DFT results

| crystal | symmetry | theory | enthalpy of formation [eV atom⁻¹] |
|---|---|---|---|
| K2CuP4O12 | Cc, #9 | r²SCAN+U | -2.33 |
| SrRu2Sb2 | I4/mmm | r2SCAN | -0.51 |
| Sr4CaY3Te8 | R-3m, #166 | r²SCAN+rVV10 | -1.82 |
| TiCr2Mn | F-43m, #216 | r2SCAN | 0.04 |
| Tl3B3S10 | P-1 | r2SCAN | -0.43 |
| BaSr2AgCl8 | P-1, #2 | r²SCAN+rVV10 | -2.31 |
| Ti3PdZn6 | P21/m | r2SCAN | -0.25 |
| Ti7Bi4 | C2/m, #12 | r2SCAN | -0.20 |
| In3Ga4 | I4/mmm, #139 | r2SCAN | 0.10 |
| CeRh2Sn | Amm2 | r2SCAN | -0.84 |
| Na2CeVO4 | P2/m | r²SCAN+U | -2.56 |
| Sc2Cu2Sn | Cmmm, #65 | r2SCAN | -0.45 |